Calculated properties

Hf4CrC2Te (space group P-6m2, #187) was studied in PBEsol, where its energy of formation equals -0.5 eV/atom.